Computed values

Compound & Symmetry & Case & Functional & Remark & Result & experimental value \\
\hline
trigonal AlAs₂In₃Sb₂ & #156 & ε_[0001] = -2%, uniaxial & hybrid DFT (HSE06) & - & calculated energy band gap 0.00 eV & - \\
rhombohedral AsIn₄Sb₃ & #160 & - & PET-OMAD-S (machine-learned potential) & - & average volume per atom 33.0 Å³ per atom & - \\
tetragonal Cs₂F₅Zn & #123 & - & DFT (PBEsol) & - & average volume per atom 21.0 Å³ per atom & - \\
Zr4CO3 & Pm-3m & - & HISS+SOC & - & average volume per atom 12.0 Å³ per atom & - \\
tetragonal Cs₂H₂Pd & #139 & - & DFT (LDA) & without LO-TO splitting & maximum zone-center phonon frequency (no LO-TO splitting) 1766 cm-1 & - \\
w-boron nitride & - & +0.75% shear, axes [112̄0] and [11̄00] & hybrid DFT (HSE06) & - & calculated energy band gap 6.49 eV & unstrained BN (phase not stated): band gap 6.4 eV (300 K, indirect) \\
tetragonal Mo₂PtTi₃ & #123 & - & DFT (r2SCAN) & without LO-TO splitting & maximum zone-center phonon frequency (no LO-TO splitting) 300 cm-1 & - \\
LuNi4Ga & F-43m & - & r2SCAN+rVV10 & - & average volume per atom 12.9 Å³ per atom & - \\
monoclinic BiGeSeTe₂ & #5 & - & DD-r2SCANH & - & calculated lowest direct bandgap 0.831 eV & - \\
monoclinic Cu₂Ga₂SeTe₃ & #5 & - & DFT (r2SCAN) & - & average volume per atom 25.9 Å³ per atom & - \\
CdZnSSe & P3m1 & - & PET-MAD-S 1.6 (machine-learned potential) & without LO-TO splitting & maximum zone-center phonon frequency (no LO-TO splitting) 331 cm-1 & - \\
tetragonal AgBr₂Cs & #129 & - & r2SCAN+D3(BJ)-ATM & without LO-TO splitting & maximum zone-center phonon frequency (no LO-TO splitting) 161 cm-1 & - \\
orthorhombic KRbS & #62 & - & mBEEF & - & ΔE_f -1.23 eV atom⁻¹ & - \\
cubic AgAuNi₂ & #225 & - & DFT (r2SCAN) & - & softest optical mode frequency at q = 0 (negative if unstable) 133.4 cm-1 & - \\
MgPbSn2Te4 & P2/m & - & PET-OMAD-S (machine-learned potential) & - & average volume per atom 30.5 Å³ per atom & - \\
Rb2SnTeO6 & R3 & - & r2SCAN+D3(BJ) & - & relative permittivity ε_r (electronic contribution, averaged over directions) 3.056; long-wavelength index of refraction (isotropic average) 1.748; birefringence (n_e − n_o) -0.138 & - \\